Q: What does rev-vdW-DF2 give for the band of the Si-N stretch of N bonded to two C, Hf and Si (mixed with the symmetric Si-C stretch of CH3 bonded to Si; symmetric N-C stretch of CH3 bonded to N; one mode per cell) at the reacting site after the step SiMe2(NMe2)2 → SiMe2(NMe2)* + NMe2* on adsorbate-free monoclinic HfO2(-111) (1.3 nm² supercell) (remark: the product may have lower forms)?
A: The mean bond distance of the stretching bonds is 1.817 Å.

Q: What does r²SCAN+rVV10 give for the band of the symmetric C-H stretch of CH3 bonded to N (2 modes per cell) at the reacting site after the step Si-H* + Mo(NtBu)2(NMe2)2 → Si-Mo(NtBu)2(NMe2)* + HNMe2 on H-terminated Si(100)-(2×1) (one H per dimer atom) (1.2 nm² supercell) (remark: the product may have lower forms)?
A: The mean bond distance of the stretching bonds is 1.099 Å and the Cartesian harmonic force constant k coupling the two atoms along their bond is 28.0 eV/Å².

Q: What does r²SCAN+rVV10 give for the band of the C-C stretch of CH3 bonded to C (mixed with the C-C stretch of CH2 bonded to C and Si; one mode per cell) at the reacting site after the step O-H* + O-Si(nPr)Cl2* → (O)2Si(nPr)Cl* + HCl (earlier: Si(nPr)Cl3 binds at O-H and loses Cl as HCl) on amorphous SiO2 with 4.1 OH/nm² (1.5 nm² supercell) (remark: one small patch, and a learned potential made the glass; the product may have lower forms)?
A: The mean bond distance of the stretching bonds is 1.523 Å, the Cartesian harmonic force constant k coupling the two atoms along their bond is 18.4 eV/Å² and the participation of the named motion in the band is 64 %.

Task: estimate the r²SCAN+rVV10 result for the band of the O-H stretch of hydrogen-bonded OH bonded to Ga and In (one mode per cell) at the reacting site after the step O-H* + O-MoO2Cl* → (O)2MoO2* + HCl (earlier: MoO2Cl2 binds at O-H and loses Cl as HCl) on amorphous InGaZnO4 with 6.9 OH/nm² (1.2 nm² supercell) (remark: one small patch, and a learned potential made the glass; the product may have lower forms).
Answer: mean bond distance of the stretching bonds 0.981 Å, Cartesian harmonic force constant k coupling the two atoms along their bond 41.6 eV/Å² and H-bond length d(H···O) 1.92 Å